Computed values

formula, symmetry, functional, result
Na2 O6 Pu1 Tl3, C2/m, r²SCAN, electron density of states mass 2.6 m_e; effective density of conduction states at 300 K 1e+20 per cm³; distance to the next conduction band of its spin 0.07 eV; hole mass 0.96 m_e; hole density of states mass 0.95 m_e; effective density of valence states at 300 K 2.3e+19 per cm³
CuF2, Pbcn, r²SCAN, electron density of states mass 10 m_e; effective density of conduction states at 300 K 8.1e+20 per cm³; distance to the next conduction band of its spin 0.00 eV; hole mass 14 m_e; hole density of states mass 14 m_e; effective density of valence states at 300 K 1.3e+21 per cm³
spinel zinc gallate, -, r²SCAN, electron density of states mass 0.27 m_e; effective density of conduction states at 300 K 3.5e+18 per cm³; distance to the next conduction band 3.52 eV; hole mass 2.1 m_e; hole density of states mass 13 m_e; effective density of valence states at 300 K 1.2e+21 per cm³
CsCl-type cesium bromide, -, r²SCAN+rVV10, electron density of states mass 0.68 m_e; effective density of conduction states at 300 K 1.4e+19 per cm³; distance to the next conduction band 0.00 eV; hole mass 2.2 m_e; hole density of states mass 7.2 m_e; effective density of valence states at 300 K 4.8e+20 per cm³
Al1 Hf1 Ir1 Ru1, F-43m, r²SCAN, electron density of states mass 2.2 m_e; effective density of conduction states at 300 K 8.3e+19 per cm³; distance to the next conduction band 0.00 eV; hole mass 0.15 m_e; hole density of states mass 0.46 m_e; effective density of valence states at 300 K 7.8e+18 per cm³
B2 K1 O6 Sb1, Cc, r²SCAN, electron density of states mass 0.65 m_e; effective density of conduction states at 300 K 1.3e+19 per cm³; distance to the next conduction band 2.63 eV; hole mass 5.2 m_e; hole density of states mass 5.6 m_e; effective density of valence states at 300 K 3.3e+20 per cm³
Mg1 O4 Tl1 V1, F-43m, r²SCAN, electron density of states mass 7.3 m_e; effective density of conduction states at 300 K 4.9e+20 per cm³; distance to the next conduction band 0.10 eV; hole mass 2.7 m_e; hole density of states mass 13 m_e; effective density of valence states at 300 K 1.2e+21 per cm³
Ce1 I6 V1, P-31m, r²SCAN+U+rVV10, electron density of states mass 6.8 m_e; effective density of conduction states at 300 K 4.5e+20 per cm³; distance to the next conduction band of its spin 0.17 eV; distance to the conduction bottom of the other spin 0.40 eV; hole mass 5.0 m_e; hole density of states mass 4.5 m_e